First-principles data

A free-standing 2D crystal of CrSeBr (P3m1) (thickness of 2 layers) was studied in r²SCAN+rVV10, where its magnetic moment equals 1.00 μ_B/atom.